Relaxed structures from a DFT study of CH3C(CH2)CH3 adsorbed on Al-terminated NiAl(100)

They can include metastable forms and reference structures, such as a clean host or a free molecule. Learned potentials proposed many of the starting structures, and made any amorphous part.

A slab (Al48C4H8Ni36), relaxed in rev-vdW-DF2 with the first 48 atoms held:
96
Lattice="10.3862 0 0 -3.9947 9.5872 0 0 0 25" pbc="T T F"
Al 1.997 0.4 6
Al 5.992 1.198 6
Al -0.399 1.997 6
Al 3.595 2.796 6
Al 7.59 3.595 6
Al 1.198 4.394 6
Al 5.193 5.193 6
Al -1.198 5.992 6
Al 2.796 6.791 6
Al 6.791 7.59 6
Al 0.399 8.389 6
Al 4.394 9.188 6
Ni 0 0 7.44
Ni 3.995 0.799 7.44
Ni 7.989 1.598 7.44
Ni 1.598 2.397 7.44
Ni 5.593 3.196 7.44
Ni -0.799 3.995 7.44
Ni 3.196 4.794 7.44
Ni 7.19 5.593 7.44
Ni 0.799 6.392 7.44
Ni 4.794 7.19 7.44
Ni -1.598 7.989 7.44
Ni 2.397 8.788 7.44
Al 1.997 0.4 8.881
Al 5.992 1.198 8.881
Al -0.399 1.997 8.881
Al 3.595 2.796 8.881
Al 7.59 3.595 8.881
Al 1.198 4.394 8.881
Al 5.193 5.193 8.881
Al -1.198 5.992 8.881
Al 2.796 6.791 8.881
Al 6.791 7.59 8.881
Al 0.399 8.389 8.881
Al 4.394 9.188 8.881
Ni 0 0 10.321
Ni 3.995 0.799 10.321
Ni 7.989 1.598 10.321
Ni 1.598 2.397 10.321
Ni 5.593 3.196 10.321
Ni -0.799 3.995 10.321
Ni 3.196 4.794 10.321
Ni 7.19 5.593 10.321
Ni 0.799 6.392 10.321
Ni 4.794 7.19 10.321
Ni -1.598 7.989 10.321
Ni 2.397 8.788 10.321
Al 1.964 0.388 11.768
Al 5.983 1.192 11.777
Al -0.416 1.976 11.766
Al 3.589 2.832 11.769
Al 7.591 3.56 11.771
Al 1.213 4.418 11.773
Al 5.201 5.2 11.769
Al -1.164 6.001 11.77
Al 2.799 6.794 11.78
Al 6.792 7.579 11.777
Al 0.406 8.399 11.772
Al 4.391 9.183 11.774
Ni 3.897 0.863 13.214
Ni 1.566 2.408 13.187
Ni -0.777 3.973 13.188
Ni 7.287 5.53 13.225
Ni 7.982 1.514 13.309
Ni 5.585 3.196 13.261
Ni 3.205 4.874 13.318
Ni 0.871 6.433 13.321
Ni 4.753 7.224 13.274
Ni -1.586 7.989 13.258
Ni 2.451 8.76 13.275
Ni 6.321 9.555 13.302
Al 5.266 5.215 14.544
Al 1.938 0.409 14.611
Al 5.923 1.186 14.571
Al -0.39 2.015 14.613
Al 3.553 2.838 14.608
Al 7.621 3.541 14.612
Al 1.185 4.375 14.612
Al -1.142 5.975 14.609
Al 6.812 7.531 14.568
Al 0.397 8.468 14.556
Al 2.81 6.806 14.825
Al 4.399 9.178 14.824
C 3.995 8.648 16.731
C 3.181 7.318 16.785
H 4.977 6.06 17.002
H 1.244 8.311 17.118
H 3.425 9.47 17.203
H 4.932 8.56 17.31
H 3.464 5.258 17.51
C 3.993 6.225 17.487
H 1.267 6.593 17.596
C 1.874 7.514 17.56
H 4.217 6.517 18.533
H 2.083 7.827 18.602

A slab (Al48C4H8Ni36), relaxed in rev-vdW-DF2 with the first 48 atoms held:
96
Lattice="10.3862 0 0 -3.9947 9.5872 0 0 0 25" pbc="T T F"
Al 1.997 0.4 6
Al 5.992 1.198 6
Al -0.399 1.997 6
Al 3.595 2.796 6
Al 7.59 3.595 6
Al 1.198 4.394 6
Al 5.193 5.193 6
Al -1.198 5.992 6
Al 2.796 6.791 6
Al 6.791 7.59 6
Al 0.399 8.389 6
Al 4.394 9.188 6
Ni 0 0 7.44
Ni 3.995 0.799 7.44
Ni 7.989 1.598 7.44
Ni 1.598 2.397 7.44
Ni 5.593 3.196 7.44
Ni -0.799 3.995 7.44
Ni 3.196 4.794 7.44
Ni 7.19 5.593 7.44
Ni 0.799 6.392 7.44
Ni 4.794 7.19 7.44
Ni -1.598 7.989 7.44
Ni 2.397 8.788 7.44
Al 1.997 0.4 8.881
Al 5.992 1.198 8.881
Al -0.399 1.997 8.881
Al 3.595 2.796 8.881
Al 7.59 3.595 8.881
Al 1.198 4.394 8.881
Al 5.193 5.193 8.881
Al -1.198 5.992 8.881
Al 2.796 6.791 8.881
Al 6.791 7.59 8.881
Al 0.399 8.389 8.881
Al 4.394 9.188 8.881
Ni 0 0 10.321
Ni 3.995 0.799 10.321
Ni 7.989 1.598 10.321
Ni 1.598 2.397 10.321
Ni 5.593 3.196 10.321
Ni -0.799 3.995 10.321
Ni 3.196 4.794 10.321
Ni 7.19 5.593 10.321
Ni 0.799 6.392 10.321
Ni 4.794 7.19 10.321
Ni -1.598 7.989 10.321
Ni 2.397 8.788 10.321
Al 1.982 0.376 11.773
Al 5.99 1.234 11.769
Al -0.394 1.962 11.769
Al 3.61 2.819 11.766
Al 7.6 3.6 11.777
Al 1.232 4.406 11.769
Al 5.197 5.198 11.775
Al -1.203 5.982 11.771
Al 2.797 6.802 11.777
Al 6.789 7.586 11.781
Al 0.364 8.38 11.769
Al 4.387 9.18 11.771
Ni 3.972 0.822 13.188
Ni 1.628 2.386 13.187
Ni -0.703 3.931 13.218
Ni 2.3 8.853 13.219
Ni 7.995 1.592 13.262
Ni 5.598 3.276 13.305
Ni 3.269 4.83 13.305
Ni 7.141 5.619 13.275
Ni 0.791 6.395 13.26
Ni 4.838 7.154 13.274
Ni -1.669 7.949 13.32
Ni 6.381 9.506 13.32
Al 2.01 0.419 14.613
Al 5.96 1.251 14.612
Al -0.359 1.954 14.608
Al 3.584 2.78 14.613
Al 7.656 3.604 14.57
Al 1.259 4.385 14.611
Al -1.193 5.914 14.551
Al 2.779 6.855 14.569
Al 0.344 8.409 14.609
Al 4.321 9.161 14.55
Al 5.197 5.198 14.824
Al 6.78 7.573 14.825
C 5.559 5.754 16.731
C 6.428 7.05 16.786
H -2.066 5.958 17.068
H 4.699 8.387 17.059
H 4.596 5.909 17.249
H 6.059 4.926 17.265
C -2.645 6.784 17.529
C 5.681 8.165 17.524
H -1.992 7.673 17.557
H 6.256 9.107 17.555
H 7.542 6.473 18.573
H 5.463 7.864 18.568

A slab (Al48C4H8Ni36), relaxed in rev-vdW-DF2 with the first 48 atoms held:
96
Lattice="10.3862 0 0 -3.9947 9.5872 0 0 0 25" pbc="T T F"
Al 1.997 0.4 6
Al 5.992 1.198 6
Al -0.399 1.997 6
Al 3.595 2.796 6
Al 7.59 3.595 6
Al 1.198 4.394 6
Al 5.193 5.193 6
Al -1.198 5.992 6
Al 2.796 6.791 6
Al 6.791 7.59 6
Al 0.399 8.389 6
Al 4.394 9.188 6
Ni 0 0 7.44
Ni 3.995 0.799 7.44
Ni 7.989 1.598 7.44
Ni 1.598 2.397 7.44
Ni 5.593 3.196 7.44
Ni -0.799 3.995 7.44
Ni 3.196 4.794 7.44
Ni 7.19 5.593 7.44
Ni 0.799 6.392 7.44
Ni 4.794 7.19 7.44
Ni -1.598 7.989 7.44
Ni 2.397 8.788 7.44
Al 1.997 0.4 8.881
Al 5.992 1.198 8.881
Al -0.399 1.997 8.881
Al 3.595 2.796 8.881
Al 7.59 3.595 8.881
Al 1.198 4.394 8.881
Al 5.193 5.193 8.881
Al -1.198 5.992 8.881
Al 2.796 6.791 8.881
Al 6.791 7.59 8.881
Al 0.399 8.389 8.881
Al 4.394 9.188 8.881
Ni 0 0 10.321
Ni 3.995 0.799 10.321
Ni 7.989 1.598 10.321
Ni 1.598 2.397 10.321
Ni 5.593 3.196 10.321
Ni -0.799 3.995 10.321
Ni 3.196 4.794 10.321
Ni 7.19 5.593 10.321
Ni 0.799 6.392 10.321
Ni 4.794 7.19 10.321
Ni -1.598 7.989 10.321
Ni 2.397 8.788 10.321
Al 1.983 0.377 11.766
Al 5.987 1.234 11.769
Al -0.397 1.962 11.769
Al 3.611 2.819 11.772
Al 7.597 3.604 11.771
Al 1.234 4.403 11.769
Al 5.195 5.197 11.78
Al -1.199 5.981 11.777
Al 2.801 6.801 11.77
Al 6.788 7.585 11.775
Al 0.366 8.377 11.77
Al 4.384 9.183 11.777
Ni 3.965 0.81 13.188
Ni 1.62 2.373 13.187
Ni -0.702 3.93 13.217
Ni 2.301 8.852 13.221
Ni 7.984 1.605 13.259
Ni 5.604 3.276 13.319
Ni 3.267 4.834 13.32
Ni 7.147 5.629 13.273
Ni 0.806 6.387 13.261
Ni 4.843 7.164 13.275
Ni -1.671 7.952 13.306
Ni 6.387 9.508 13.305
Al 2.791 6.868 14.548
Al 2.009 0.416 14.614
Al 5.953 1.242 14.608
Al -0.367 1.946 14.612
Al 3.583 2.776 14.613
Al 7.664 3.622 14.552
Al 1.254 4.373 14.609
Al -1.181 5.926 14.569
Al 0.339 8.398 14.612
Al 4.329 9.181 14.569
Al 5.205 5.209 14.823
Al 6.785 7.586 14.823
C 6.44 7.016 16.73
C 5.549 5.736 16.783
H 3.676 6.867 17.037
H 7.246 4.365 17.079
H 7.413 6.833 17.223
H 5.969 7.845 17.288
C 6.267 4.612 17.536
H 3.562 5.156 17.535
C 4.233 6.032 17.508
H 5.672 3.683 17.568
H 6.483 4.915 18.58
H 4.426 6.346 18.553
